Simulation summary

- B20 NiSi, +4.5% uniaxial strain along [110]: PET-OMat-S (machine-learned potential) energy relative to the unstrained cell 6.493 meV/atom, uniaxial stress, positive in tension 3.674 GPa
- ordered Ga0.75Al0.25N (space group Pm, No. 6), -2% biaxial strain in the (001) plane: SevenNet-l3i5 (machine-learned potential) energy relative to the unstrained cell 10.27 meV/atom, mean in-plane stress, positive in tension -7.326 GPa
- SnGeSi2O8 (space group Immm, No. 71), -1% uniaxial strain along [100]: rigid-ion Morse (force field) energy relative to the unstrained cell 1.088 meV/atom, uniaxial stress, positive in tension -3.719 GPa
- tetragonal BaTiO3 (space group P4mm), +1.6% biaxial strain in the (110) plane: DFT (r2SCAN) energy relative to the unstrained cell 5.018 meV/atom, mean in-plane stress, positive in tension 4.166 GPa
- MoWS3Se (space group P3m1, No. 156), +0.8% biaxial strain in the (0001) plane: DFT (LDA) energy relative to the unstrained cell 1.777 meV/atom, mean in-plane stress, positive in tension 2.251 GPa
- MgCdZnO3 (space group Imm2), -3% uniaxial strain along [100]: DFT-PBE energy relative to the unstrained cell 4.050 meV/atom, uniaxial stress, positive in tension -3.133 GPa
- CuInSn2P4 (space group I-4), +1.2% uniaxial strain along [001]: PET-MAD-S 1.6 (machine-learned potential) energy relative to the unstrained cell 0.613 meV/atom, uniaxial stress, positive in tension 0.697 GPa
- 27R-SiC (space group R3m, No. 160), +1.5% uniaxial strain along [0001]: MACE-MPA-0 (machine-learned potential) energy relative to the unstrained cell 3.825 meV/atom, uniaxial stress, positive in tension 7.638 GPa
- Ni3Ta (space group Pmmn, No. 59), -2.4% uniaxial strain along [001]: EAM (force field) energy relative to the unstrained cell 4.565 meV/atom, uniaxial stress, positive in tension -5.258 GPa
- CdZnS2 (space group P3m1), -1.2% uniaxial strain along [1-100]: PBE+D3(BJ) energy relative to the unstrained cell 0.623 meV/atom, uniaxial stress, positive in tension -0.662 GPa
- Sn2SiGe3 (space group Cm), +0.5% uniaxial strain along [010]: PET-OMAD-S (machine-learned potential) energy relative to the unstrained cell 0.141 meV/atom, uniaxial stress, positive in tension 0.350 GPa
- HgCdSSe (space group R3m, No. 160), -4.5% biaxial strain in the (0001) plane: PET-OMAD-S (machine-learned potential) energy relative to the unstrained cell 30.48 meV/atom, mean in-plane stress, positive in tension -4.115 GPa